Simulation summary

formula & symmetry & system & functional & remark & result \\
\hline
adsorbate-free Ru (0001) facet & - & C atom (in C5H5; bonded to H and 2 C, and to Ru of the surface; one of 4 alike) of the adsorbed product of the step RuCp2 → Ru(C5H5)* + C5H5*, areal coverage of 0.99 per square nanometer & r2SCAN+rVV10 & the product may have lower forms & C-H bond distance 1.08 Å; minimum bond distance r_min(C–C) 1.45 Å; largest bond length d(C–C) 1.47 Å; adsorbate–substrate bond distance d(C–Ru) 2.17 Å; vertical distance above the highest heavy atom of the adsorbate-free surface 2.1 Å \\
wurtzite InN & P63mc & C on N's site & hybrid DFT (HSE06) & an unsure finite-size correction; unreliable, as a larger cell changes the relaxation energy greatly; this method missed its lab check on levels & mean phonon energy ħω for hole capture at q = -1 45 meV \\
porous organosilicate glass (SiCOH) with two methyl groups to three Si (modelled as Si27C18O45H54) & - & one HF molecule, at one cell's bottleneck, centred 2.25 Å from the nearest atom of the undisturbed glass, closest contact F to H 2.40 Å & r2SCAN on r2SCAN+rVV10 geometries & not checked against measurements; the glass is a bond-switching model; the top is approximate, as no saddle converged & percolation barrier for permeation through the glass, measured from the free gas -0.19 eV; ETS − E_min for diffusion (TS: highest point of the easiest path through the glass, min: lowest-energy site) 0.23 eV \\
InGaZnO4 with an amorphous structure & - & O atom (bonded to 1 In and 2 Ga; to 1 In, 2 Ga and 1 Zn without the defect; 2.75 Å from the defect) at an O vacancy holding two H (charge 0; as two H on metals; the missing O was bonded to 1 In, 1 Ga and 1 Zn; nearest metals Ga at 1.9 Å, Zn at 2.3 Å, In at 2.5 Å, Ga at 2.8 Å and Ga at 3.1 Å) & DFT (r2SCAN) & not checked against measurements; a learned potential made the glass; includes a lasting rearrangement of the glass; with the core hole its sign may differ & initial-state O 1s core-level binding energy shift relative to the O average in the defect-free film -0.53 eV; ΔEB(O 1s, initial state) with respect to the same site in the defect-free cell -0.32 eV \\